Relaxed structures from a DFT study of the reaction SiH2Cl2* → SiHCl2* + H* on Si-terminated CoSi2(111) precovered with 3.4 acac per nm²

They can include metastable forms and reference structures, such as a clean host or a free molecule. Learned potentials proposed many of the starting structures, and made any amorphous part.

A slab (C25Co48H35O10Si96), relaxed in rev-vdW-DF2 with the first 72 atoms held:
214
Lattice="13.1029 0 0 -6.5515 11.3475 0 0 0 30" pbc="T T F"
Si 4.368 0 6
Si 10.919 0 6
Si 1.092 1.891 6
Si 7.643 1.891 6
Si -2.184 3.783 6
Si 4.368 3.783 6
Si 1.092 5.674 6
Si 7.643 5.674 6
Si -2.184 7.565 6
Si 4.368 7.565 6
Si -5.46 9.456 6
Si 1.092 9.456 6
Co 2.184 0 6.772
Co 8.735 0 6.772
Co -1.092 1.891 6.772
Co 5.46 1.891 6.772
Co 2.184 3.783 6.772
Co 8.735 3.783 6.772
Co -1.092 5.674 6.772
Co 5.459 5.674 6.772
Co -4.368 7.565 6.772
Co 2.184 7.565 6.772
Co -1.092 9.456 6.772
Co 5.459 9.456 6.772
Si 0 0 7.544
Si 6.551 0 7.544
Si 3.276 1.891 7.544
Si 9.827 1.891 7.544
Si 0 3.783 7.544
Si 6.551 3.783 7.544
Si -3.276 5.674 7.544
Si 3.276 5.674 7.544
Si 0 7.565 7.544
Si 6.551 7.565 7.544
Si -3.276 9.456 7.544
Si 3.276 9.456 7.544
Si 2.184 0 9.088
Si 8.735 0 9.088
Si -1.092 1.891 9.088
Si 5.46 1.891 9.088
Si 2.184 3.783 9.088
Si 8.735 3.783 9.088
Si -1.092 5.674 9.088
Si 5.459 5.674 9.088
Si -4.368 7.565 9.088
Si 2.184 7.565 9.088
Si -1.092 9.456 9.088
Si 5.459 9.456 9.088
Co 0 0 9.861
Co 6.551 0 9.861
Co 3.276 1.891 9.861
Co 9.827 1.891 9.861
Co 0 3.783 9.861
Co 6.551 3.783 9.861
Co -3.276 5.674 9.861
Co 3.276 5.674 9.861
Co 0 7.565 9.861
Co 6.551 7.565 9.861
Co -3.276 9.456 9.861
Co 3.276 9.456 9.861
Si 4.368 0 10.633
Si 10.919 0 10.633
Si 1.092 1.891 10.633
Si 7.643 1.891 10.633
Si -2.184 3.783 10.633
Si 4.368 3.783 10.633
Si 1.092 5.674 10.633
Si 7.643 5.674 10.633
Si -2.184 7.565 10.633
Si 4.368 7.565 10.633
Si -5.46 9.456 10.633
Si 1.092 9.456 10.633
Si 6.546 0.001 12.192
Si 13.093 0.009 12.175
Si 3.276 1.887 12.184
Si 9.815 1.896 12.186
Si -0.012 3.779 12.177
Si 6.545 3.765 12.178
Si 3.286 5.643 12.184
Si 9.831 5.659 12.167
Si 0.007 7.551 12.181
Si 6.536 7.556 12.168
Si 3.28 9.449 12.183
Si -3.266 9.479 12.168
Co 10.912 0.003 12.949
Co 1.085 1.9 12.945
Co 7.626 1.889 12.948
Co 7.637 5.66 12.909
Co 4.362 7.548 12.947
Co -2.179 7.57 12.942
Co 1.097 9.446 12.92
Co 7.637 9.46 12.939
Co 4.379 0.014 12.988
Co 4.387 3.754 12.97
Co 10.906 3.784 12.971
Co 1.099 5.659 12.953
Si 2.175 0.009 13.649
Si 8.736 7.561 13.551
Si 5.455 9.454 13.649
Si 8.729 0.004 13.682
Si 12.005 1.892 13.686
Si 2.2 3.773 13.685
Si 8.725 3.779 13.725
Si -1.087 5.668 13.661
Si 5.462 5.662 13.708
Si 2.186 7.552 13.674
Si -1.086 9.459 13.675
Si 5.467 1.89 13.803
Si 7.658 5.701 15.194
Si 1.093 9.428 15.21
Si 10.914 0.028 15.291
Si 4.377 0.054 15.328
Si 1.076 1.891 15.288
Si 7.664 1.924 15.264
Si 4.411 3.767 15.311
Si 10.841 3.781 15.329
Si 1.116 5.648 15.296
Si 4.359 7.498 15.277
Si -2.147 7.559 15.274
Si 7.596 9.465 15.282
Co -4.342 7.588 15.766
Co 2.226 3.76 15.948
Co -1.088 5.652 15.926
Co 5.402 9.428 15.914
Co -4.386 11.328 15.904
Co -1.105 1.933 15.962
Co 8.642 3.825 16.049
Co 5.527 5.609 16.02
Co 2.179 7.56 15.966
Co -1.12 9.458 15.967
Co 2.177 11.345 15.964
Co 5.507 1.889 16.15
Si 0.043 11.254 16.544
Si -0.002 7.571 16.636
Si 6.552 7.563 16.597
Si 3.246 9.463 16.642
Si 0.059 3.851 16.747
Si -3.287 5.753 16.676
Si -3.314 9.454 16.723
Si 6.53 11.298 16.695
Si 3.227 1.793 16.764
Si 9.802 1.842 16.795
Si 3.317 5.726 16.757
Si 6.815 4.281 17.347
H 10.467 3.817 17.94
H 0.746 1.914 17.967
O 6.144 2.707 18.019
H 3.793 3.772 17.982
O 7.278 7.889 18.15
O -3.374 9.271 18.443
O 3.37 1.512 18.547
O 3.315 6.019 18.531
O -3.053 6.109 18.45
O 6.491 11.038 18.483
O 9.816 1.62 18.625
O 0.195 4.186 18.553
O 6.928 5.069 18.945
H 5.413 0.329 19.006
C 0.312 1.923 18.968
C 3.494 3.771 19.032
C 10.19 3.871 18.992
H 7.179 0.371 19.189
H 5.015 8.994 19.159
C 6.249 2.288 19.286
C 7.003 8.326 19.342
C -0.097 0.667 19.374
C 0.149 3.225 19.446
C 10.093 5.204 19.397
C 6.235 0.827 19.545
C 3.357 2.461 19.482
C 9.857 2.62 19.487
C 3.252 5.065 19.455
H 5.155 7.281 19.525
C -3.764 9.178 19.682
C 5.584 8.263 19.772
C 6.695 4.549 20.136
C -5.044 8.82 20.122
C 6.445 3.197 20.322
H -1.804 8.904 20.48
H -2.387 10.571 20.535
H 6.149 0.634 20.625
H 4.847 11.285 20.572
C 12.439 0.281 20.699
H 1.939 6.133 20.747
C -2.695 9.525 20.675
C 2.888 5.577 20.808
C -2.952 5.754 20.782
H 5.448 8.496 20.837
H 2.263 1.318 20.921
H 8.863 1.375 20.911
C 3.156 1.964 20.875
C 9.503 2.267 20.898
C -0.057 3.655 20.864
H 0.112 4.736 20.94
H -1.933 6.148 20.949
H -3.644 6.6 20.889
H 3.648 6.301 21.15
H 7.38 6.35 21.083
H 6.463 10.782 21.103
H 4.016 1.35 21.189
H -1.089 3.457 21.19
H 7.863 8.962 21.187
H 6.399 2.816 21.343
C 6.735 5.49 21.298
H -0.632 1.106 21.419
H 8.98 3.092 21.395
H 10.409 2.037 21.482
H 9.951 4.994 21.548
H 5.728 5.884 21.52
H 3.056 2.787 21.592
H 0.62 3.127 21.551
H 2.803 4.781 21.557
H -3.025 9.378 21.712
H 7.089 4.976 22.205
